{"compound": "Cs2AuAs", "space_group": "Cmcm", "system": "at 8 GPa", "method": "PBEsol", "calculated minimum direct band gap [eV]": 0.482}
{"compound": "ordered Ba₀.₅Sr₀.₅SeO₃", "space_group": "R-3", "system": "uniaxial [1-100] strain of +1%", "method": "PBEsol", "ε(0)": 11.4}
{"compound": "AgCdRbTe₂", "space_group": "I-4m2", "method": "WC", "hole effective mass (harmonic mean over directions) [m_e]": 0.973}
{"compound": "AlGaMgSe₃Te", "space_group": "P1", "method": "HSE06", "formation enthalpy [eV atom⁻¹]": -0.93}
{"compound": "C₂Ti₃", "space_group": "P-3m1", "method": "TM", "density of states within about 0.2 eV of the Fermi energy [states/eV per atom]": 0.649}
{"compound": "AlCo₂Sc", "space_group": "Fm-3m", "method": "HSE06", "remark": "doubtful: the run may have ended in a false, metastable or unconverged electronic or spin state", "formation enthalpy [eV atom⁻¹]": -0.39}
{"compound": "ZnGeS2", "space_group": "P3m1", "system": "on the lattice of ZnGeSe2", "method": "rev-vdW-DF2", "lowest ω_opt(Γ) (< 0 if imaginary) [cm-1]": 40.54}
{"compound": "Ag2MnSbS4", "space_group": "I-42m", "method": "MACE-MPA-0 (machine-learned potential)", "formation enthalpy [eV atom⁻¹]": -0.23}
{"compound": "PbS₄Si", "space_group": "I-4", "system": "at the lattice parameters of GeSiS₄", "method": "AM05", "calculated minimum direct band gap [eV]": 0.893}
{"compound": "Sc4La3BiO12", "space_group": "P1", "method": "PBEsol", "longitudinal wave velocity of the polycrystalline aggregate [km s⁻¹]": 5.987, "polycrystalline transverse sound velocity [km s⁻¹]": 3.357, "Debye temperature derived from elastic moduli [K]": 470.7}
{"compound": "ordered TiGa₀.₅Al₁.₅", "space_group": "R-3m", "method": "PET-MAD-S 1.6 (machine-learned potential)", "V/N [Å3/atom]": 15.5}
{"compound": "Se₄Sn₂TaTe₂", "space_group": "P3m1", "method": "r2SCAN+D3(BJ)", "formation enthalpy [eV atom⁻¹]": -0.41}
{"compound": "Al₃TaW₂", "space_group": "Cmmm", "method": "HISS", "density of states within about 0.2 eV of the Fermi energy [states/eV per atom]": 0.381}
{"compound": "AgH₆MgRh", "space_group": "F-43m", "system": "at the lattice parameters of NaMgRhH₆", "method": "WC", "calculated energy gap [eV]": 2.00}
{"compound": "InCu4Sn", "space_group": "F-43m", "method": "HSEsol", "lowest ω_opt(Γ) (< 0 if imaginary) [cm-1]": 63.08}
{"compound": "Nb2CrRu", "space_group": "Fm-3m", "method": "PBEsol", "remark": "doubtful", "⟨vF⟩ [10⁵ m/s]": 3.481}